LDA gives PdFeSb₄ (001) (space group P2₁/c) (12.8 Å thick film) (remark: doubtful: it includes the strain energy of another functional's geometry) a surface energy of 0.61 J m-2.
PBEsol gives CoMn₃ (space group P4/mmm) (remark: doubtful; without LO-TO splitting) a maximum zone-center phonon frequency (no LO-TO splitting) of 300 cm-1.
HLE17 gives Ta₅C₂N₃ (space group P6̄m2) an electronic DOS in a window of about ±0.4 eV centered on the Fermi energy of 0.457 states/eV per atom.
rev-vdW-DF2 gives a S dopant on a Te site (STe) (site 1 of 3) in Hf₅Te₈ (space group C2/m) (on 1 of 16 sublattice sites) an electronic DOS in a window of about ±0.4 eV centered on the Fermi energy of 0.479 states/eV per atom.
LDA predicts that the neutral Po self-interstitial (Poᵢ) in Bi₂Pb₂S₃Po₂ (space group P3̄m1) (36-atom cell, μ_i = μ_i(pure element)) (remark: doubtful: it includes the strain energy of another functional's geometry) has a formation enthalpy of 1.99 eV.
PBEsol gives CdSbO₂Cl (space group P2₁/m) (remark: without LO-TO splitting) a maximum zone-center phonon frequency (no LO-TO splitting) of 592 cm-1.
r²SCAN gives GaIn₂Te₃ (100) (space group I4/mmm) (4.3 Å thick film) a mean distance to the closest neighbouring atom of 2.781 Å, a film thickness measured between the outermost atomic centers of 4.144 Å and a minimum atomic pair distance r_min of 2.644 Å.
PBE0 gives the neutral Cl self-interstitial (Clᵢ) in PdLiKCl₆ (space group P312) (27-atom supercell) a calculated maximum gap around the Fermi energy of 1.663 eV, a total spin magnetic moment of the cell of 1 μB and a largest on-site spin moment of 0.266 μB.
LDA predicts that Sb substituting for Se in PbB2Se4 (space group I422) (1 in 16) (remark: doubtful: it includes the strain energy of another functional's geometry) has a substitution energy of 2.13 eV.
PBEsol predicts that the (10-10) surface of Au3Bi5Sb (space group P31m) (11.7 Å film) has an electronic DOS in a window of about ±0.2 eV centered on the Fermi energy of 0.516 states/eV per atom.
LDA gives the (100) surface of Co5Pd2 (space group C2/m) (8.4 Å film) an electronic DOS in a window of about ±0.2 eV centered on the Fermi energy of 1.265 states/eV per atom, an electron spin polarization in an energy window around E_F of -73.77 % and a largest on-site spin moment of 1.861 μB.
WC predicts that CaSb (space group P6₃/mmc) has a calculated HOMO-LUMO gap of 0.000 eV.
HSEsol gives a thin (100)-oriented layer of Pd₂BaSb₂ (~7 Å thick, outermost Pd replaced by Cu) (remark: doubtful) an electronic DOS in a window of about ±0.2 eV centered on the Fermi energy of 0.385 states/eV per atom.
HSE06 predicts that a neutral Bi antisite on the Mg site (BiMg) in BiMg₂O₄ (space group I4₁/amd) (28-atom cell, μ_i = μ_i(pure element)) (remark: doubtful: it includes the strain energy of another functional's geometry) has a formation enthalpy of 3.86 eV.
RS-DDH gives a neutral Mg antisite on the Zn site (MgZn) in ZnMg₃O₄ (space group Imm2) (32-atom supercell) a calculated maximum gap around the Fermi energy of 5.687 eV and a calculated HOMO-LUMO gap of 5.687 eV.
r²SCAN+rVV10 gives a Si dopant on a Sn site (SiSn) in SnCuPdSc (space group F4̄3m) (on 1 of 8 sublattice sites) an electronic DOS in a window of about ±0.4 eV centered on the Fermi energy of 0.329 states/eV per atom.
PBEsol gives Sn₂Ga₃PtCa₃ (space group P6̄2m) (remark: without LO-TO splitting) a maximum zone-center phonon frequency (no LO-TO splitting) of 221 cm-1.
r²SCAN gives the (0001) surface of W3Mo2 (space group R-3m) (4.5 Å film) a mean distance to the closest neighbouring atom of 2.469 Å, a film thickness measured between the outermost atomic centers of 3.074 Å and a minimum atomic pair distance r_min of 2.404 Å.
r²SCAN+rVV10 predicts that a Lu dopant on a La site (LuLa) (site 1 of 2) in NbTaLa₂O₈ (space group P2) (on 1 of 4 sublattice sites) (remark: doubtful: it includes the strain energy of another functional's geometry) has a substitution energy of 0.34 eV.
LDA gives a P dopant on a Te site (PTe) in HgCd₄SeTe₄ (space group I4̄) (on 1 of 12 sublattice sites) (remark: doubtful: it includes the strain energy of another functional's geometry) a substitution energy of 1.37 eV.
PET-MAD-S 1.6 (machine-learned potential) predicts that the neutral Ga vacancy (Vac(Ga)) in Ga₂V₂Nb (space group P4/mbm) (30-atom cell, μ_i = μ_i(pure element)) has a formation enthalpy of 2.57 eV.
PBEsol predicts that CuZrGe (001) (space group Pnma) (7.3 Å thick film) has an electronic DOS in a window of about ±0.2 eV centered on the Fermi energy of 0.826 states/eV per atom.
PBEsol gives the neutral Nb vacancy (VNb) (site 1 of 2) in Nb₃TaHf₂C₆ (space group P3̄m1) (36-atom cell, μ_i = μ_i(pure element)) a formation enthalpy of 6.36 eV.
rVV10 gives HfWTeS₃ (space group Cm) a formation energy from the elements of -0.85 eV atom⁻¹.